{"compound": "niobium monoarsenide", "space_group": "I41md", "system": "free-standing (001) nanofilm (thickness 2.95 nm), asymmetric slab of 20 atomic layers, ordered O adlayer (8.3 atoms/nm²) on the Nb-terminated top surface", "method": "r²SCAN", "remark": "not checked against measurements; for the clean film: magnetic here, unlike the bulk, perhaps spuriously", "E_ads per O atom (vs. ½ O2, negative = exothermic, ZPE excluded) [eV]": -4.06}